Simulation summary

compound & symmetry & method & E$_{surf}$ [J/m²] \\
\hline
(210) Pb$_{3}$Hf$_{2}$O$_{10}$ surface & Pbcn & r2SCAN & 1.31 \\